First-principles data

crystal & space group & system & theory & remark & result \\
\hline
Ru & P6₃/mmc & Mo-H pair (Mo on Ru's site and interstitial H), 96-site supercell, 3.31 Å apart, sharing 3 host neighbours, H beside 6 Ru & PBEsol on rescaled r2SCAN geometries & not checked against measurements & binding energy (positive for attraction) 0.021 eV \\
Mo & Im3̄m & C-F pair (interstitial C and F off-centre on a vacant Mo site), 108-site supercell & RPBE on rescaled r2SCAN geometries & not checked against measurements; may include binding to the vacancy beside F; the interaction reaches far, so further shells and periodic images may matter & E_bind for the most energetically favourable geometry found (positive if bound) 1.336 eV \\